Calculated properties

wurtzite aluminium nitride in P6_3mc, hexagonal, S_N-Ca_Al associate, charge +1, spin 1/2, about Cs symmetry, nucleus: Al with 4 N at 1.85 to 1.97 Å, 1.97 Å from the atom with the most spin | r²SCAN on HSE06 geometries (remark: the isotropic part lacks core polarization) | isotropic component of the aluminum-27 hyperfine interaction -16.9 MHz | ²⁷Al dipolar hyperfine coupling b (A_∥ = a_iso + 2b) 0.56 MHz
α-Al2O3 in R-3c, Ca on Al's site next to Si on Al's site, charge +2, spin 1, about C1 symmetry, nucleus: Al with 6 O at 1.80 to 2.15 Å, 5.86 Å from the atom with the most spin | DD-PBE0 on HSE06 geometries (remark: the isotropic part lacks core polarization) | isotropic component of the aluminum-27 hyperfine interaction -13.8 MHz | ²⁷Al dipolar hyperfine coupling b (A_∥ = a_iso + 2b) 0.33 MHz